Simulation summary

r2SCAN meta-GGA run on IrFeTi6 (I4/mmm, No. 139) finished: 11 component of the elastic stiffness tensor in Voigt notation = 182 GPa, 12 component of the elastic stiffness tensor in Voigt notation = 98.0 GPa, 13 component of the elastic stiffness tensor in Voigt notation = 109 GPa, 33 component of the elastic stiffness tensor in Voigt notation = 182 GPa, 44 component of the elastic stiffness tensor in Voigt notation = 75.9 GPa, 66 component of the elastic stiffness tensor in Voigt notation = 79.0 GPa
r2SCAN+rVV10 run on SnZrS3 (Pnma, No. 62) finished: 11 component of the elastic stiffness tensor in Voigt notation = 41.8 GPa, 12 component of the elastic stiffness tensor in Voigt notation = 22.8 GPa, 13 component of the elastic stiffness tensor in Voigt notation = 21.6 GPa, 22 component of the elastic stiffness tensor in Voigt notation = 111 GPa, 23 component of the elastic stiffness tensor in Voigt notation = 14.6 GPa, 33 component of the elastic stiffness tensor in Voigt notation = 43.1 GPa
r2SCAN meta-GGA run on V3Ti2Si4 (P2_1/c, No. 14) finished: 44 component of the elastic stiffness tensor in Voigt notation = 109 GPa, 55 component of the elastic stiffness tensor in Voigt notation = 108 GPa, 66 component of the elastic stiffness tensor in Voigt notation = 139 GPa, 15 component of the elastic stiffness tensor in Voigt notation = 1.8 GPa, 25 component of the elastic stiffness tensor in Voigt notation = -6.3 GPa, 35 component of the elastic stiffness tensor in Voigt notation = -4.5 GPa
r2SCAN meta-GGA run on Au4AgCu (C2/m, No. 12) finished: 46 component of the elastic stiffness tensor in Voigt notation = 1.6 GPa
r2SCAN+U run on FeSrTeO6 (P-31c, No. 163) finished: 11 component of the elastic stiffness tensor in Voigt notation = 208 GPa, 12 component of the elastic stiffness tensor in Voigt notation = 101 GPa, 13 component of the elastic stiffness tensor in Voigt notation = 54.8 GPa, 33 component of the elastic stiffness tensor in Voigt notation = 116 GPa, 44 component of the elastic stiffness tensor in Voigt notation = 41.7 GPa, 15 component of the elastic stiffness tensor in Voigt notation = 18.9 GPa
r2SCAN meta-GGA run on PdTiP (Pnma, No. 62) finished: 44 component of the elastic stiffness tensor in Voigt notation = 64.3 GPa, 55 component of the elastic stiffness tensor in Voigt notation = 75.1 GPa, 66 component of the elastic stiffness tensor in Voigt notation = 102 GPa
r2SCAN meta-GGA run on Zn3Ag2Cu2 (C2/m, No. 12) finished: 11 component of the elastic stiffness tensor in Voigt notation = 168 GPa, 12 component of the elastic stiffness tensor in Voigt notation = 104 GPa, 13 component of the elastic stiffness tensor in Voigt notation = 81.3 GPa, 22 component of the elastic stiffness tensor in Voigt notation = 138 GPa, 23 component of the elastic stiffness tensor in Voigt notation = 117 GPa, 33 component of the elastic stiffness tensor in Voigt notation = 153 GPa
r2SCAN+U run on La2MgMoO6 (P21/c) finished: 44 component of the elastic stiffness tensor in Voigt notation = 86.9 GPa, 55 component of the elastic stiffness tensor in Voigt notation = 67.3 GPa, 66 component of the elastic stiffness tensor in Voigt notation = 76.1 GPa, 15 component of the elastic stiffness tensor in Voigt notation = 1.1 GPa, 25 component of the elastic stiffness tensor in Voigt notation = 0.0 GPa, 35 component of the elastic stiffness tensor in Voigt notation = -6.7 GPa
r2SCAN meta-GGA run on Hf5TiN6 (C2/m) finished: 11 component of the elastic stiffness tensor in Voigt notation = 487 GPa, 12 component of the elastic stiffness tensor in Voigt notation = 156 GPa, 13 component of the elastic stiffness tensor in Voigt notation = 193 GPa, 22 component of the elastic stiffness tensor in Voigt notation = 488 GPa, 23 component of the elastic stiffness tensor in Voigt notation = 186 GPa, 33 component of the elastic stiffness tensor in Voigt notation = 456 GPa
r2SCAN meta-GGA run on GaMg6Ca (Amm2, No. 38) (remark: elastically unstable) finished: 44 component of the elastic stiffness tensor in Voigt notation = -33.3 GPa, 55 component of the elastic stiffness tensor in Voigt notation = 19.0 GPa, 66 component of the elastic stiffness tensor in Voigt notation = 14.0 GPa
r2SCAN+rVV10 run on AlInAu2Te4 (I-4, No. 82) finished: 16 component of the elastic stiffness tensor in Voigt notation = -0.3 GPa
r2SCAN meta-GGA run on Zr3Rh4Si4 (Immm) finished: 44 component of the elastic stiffness tensor in Voigt notation = 94.3 GPa, 55 component of the elastic stiffness tensor in Voigt notation = 102 GPa, 66 component of the elastic stiffness tensor in Voigt notation = 118 GPa
r2SCAN meta-GGA run on Er5Pd2In4 (Pbam) finished: 44 component of the elastic stiffness tensor in Voigt notation = 43.7 GPa, 55 component of the elastic stiffness tensor in Voigt notation = 53.2 GPa, 66 component of the elastic stiffness tensor in Voigt notation = 43.0 GPa
r2SCAN meta-GGA run on AgCu3 (P2_1/m, No. 11) finished: 46 component of the elastic stiffness tensor in Voigt notation = 3.8 GPa
r2SCAN meta-GGA run on famatinite Cu3SbS4 (I-42m, No. 121) finished: 11 component of the elastic stiffness tensor in Voigt notation = 102 GPa, 12 component of the elastic stiffness tensor in Voigt notation = 64.6 GPa, 13 component of the elastic stiffness tensor in Voigt notation = 64.5 GPa, 33 component of the elastic stiffness tensor in Voigt notation = 101 GPa, 44 component of the elastic stiffness tensor in Voigt notation = 42.0 GPa, 66 component of the elastic stiffness tensor in Voigt notation = 41.3 GPa
r2SCAN meta-GGA run on Sc6PN2S3 (C2/m, No. 12) finished: 11 component of the elastic stiffness tensor in Voigt notation = 243 GPa, 12 component of the elastic stiffness tensor in Voigt notation = 50.3 GPa, 13 component of the elastic stiffness tensor in Voigt notation = 66.2 GPa, 22 component of the elastic stiffness tensor in Voigt notation = 246 GPa, 23 component of the elastic stiffness tensor in Voigt notation = 81.9 GPa, 33 component of the elastic stiffness tensor in Voigt notation = 226 GPa